DFT results

At the r2SCAN meta-GGA level, a H_i center in HfC (Fm-3m, No. 225) (H at its preferred site, with 1 C in its coordination shell) shows a QTAIM atomic charge q(H) of -0.27 e and a H Bader volume of 3.0 Å^3.
According to r2SCAN meta-GGA, interstitial H in non-crystalline Sn-Zn oxide of metal ratio Sn:Zn = 1:2 (total charge 0, r(Zn–H) = 1.67 Å, r(H···O) = 2.53 Å to the nearest O) (remark: a learned potential made the glass) has a net charge on H by Bader partitioning of -0.08 e.
According to r2SCAN meta-GGA, interstitial H in amorphous In-Ga-Zn oxide (In:Ga:Zn = 4:2:3) (charge 0, with H bonded to Zn at 1.80 Å, In at 2.04 Å, and 2.31 Å from the nearest O) (remark: a learned potential made the glass) has a net charge on H by Bader partitioning of -0.25 e.
According to r2SCAN meta-GGA, interstitial H in amorphous In-Ga-Zn oxide (In:Ga:Zn = 1:1:4) (charge 0, with H bonded to Zn at 1.76 Å, Zn at 1.88 Å, and 2.26 Å from the nearest O) (remark: a learned potential made the glass) has a net charge on H by Bader partitioning of -0.19 e.
At the r2SCAN meta-GGA level, interstitial H at the I3 (T2) stacking fault on (0001) in Si (P63/mmc, No. 194) (defect charge of +1) shows a H Bader charge (most energetically favorable site at or next to the fault plane) of -0.76 e, a NN distance dNN of H (minimum-energy site at or next to the fault) of 1.592 Å, a QTAIM charge of H at a site remote from the fault of -0.76 e and a H nearest-neighbour distance far from the fault plane of 1.59 Å.
According to r2SCAN meta-GGA, interstitial H in Ti2AlN (P63/mmc) (another low site, H next to 3 Ti and 3 Al and 1 N, 2.03 Å from the nearest ideal Ti site) has a QTAIM atomic charge q(H) of -0.80 e and a H Bader volume of 6.0 Å^3.
According to r2SCAN meta-GGA, V_O containing one H in amorphous In_1Ga_3Zn_6O_x (charge: 0, H–Zn bonds: 1.56 Å and 1.75 Å, nearest O to H: 2.81 Å) (remark: a learned potential made the glass) has a net charge on H by Bader partitioning of -0.38 e.
According to r2SCAN meta-GGA, cleavage fracture along a (111) sheet of H_i defects in Ge (Fd-3m, No. 227) (7.16 H atoms/nm² (1 per primitive in-plane cell), charge-neutral supercell, cleavage plane between atomic layers 2.46 Å apart, H in the crystal prior to cleavage) (remark: the guests' form in the crystal is probably only metastable) has a QTAIM atomic charge q(H) of -0.24 e, a minimum H-Ge distance of 1.79 Å and an elongation along the sheet normal of 1.09 Å.
At the r2SCAN meta-GGA level, hydrogen interstitial defect in amorphous In-Ga-Zn oxide of metal composition In:Ga:Zn = 4:1:1 (total charge 0, r(Zn–H) = 1.70 Å, r(H···O) = 2.25 Å to the nearest O) (remark: a learned potential made the glass) shows a net charge on H by Bader partitioning of -0.15 e.
At the r2SCAN meta-GGA level, cleavage fracture along a (10-10) sheet of H_i defects in AlN (P63mc, No. 186) (hexagonal wurtzite, hydrogen sheet concentration 6.47 atoms per nm² or 1 for every primitive 2D cell, uncharged cell, split between atomic planes spaced 1.79 Å, each side exposing both Al and N, hydrogen left on the surface after cleavage and relaxation) shows a QTAIM atomic charge q(H) of 0.40 e, a minimum H-N distance of 1.025 Å, a height of hydrogen relative to the outermost substrate atom of 0.83 Å and a H site moment, m(H) of 0.00 μ_B.
According to r2SCAN meta-GGA, a H_i center in Ir (Fm-3m, No. 225) (supercell with 108 lattice sites) has a QTAIM atomic charge q(H) of 0.01 e, a minimum H-Ir distance of 1.93 Å, a number of atoms in the first coordination shell around H of 6, a defect relaxation volume of 2.6 Å^3 and a one-third of the trace of the elastic dipole tensor of 6.1 eV.
At the r2SCAN meta-GGA level, H bound to the V vacancy in VSi2 (P6222, No. 180) (H with 1 V and 2 Si neighbors) shows a QTAIM atomic charge q(H) of -0.56 e and a H Bader volume of 4.9 Å^3.